First-principles data

* SiO2 (amorphous, 1.4 free OH/nm²), one impact of a neutral 35 eV Ar atom, incident along the normal, on a line that passes 0.34 Å from O 0.6 Å below the top and 1.46 Å from Si 1.2 Å below the top, slab at 0 K: r2SCAN molecular dynamics (remark: the total energy wasn't well conserved; one trajectory, not a mean; a learned potential made the glass) energy of the most energetic O recoil in the target 17.12 eV, energy of the most energetic Si recoil in the target 2.05 eV, energy of the most energetic H recoil in the target 0.91 eV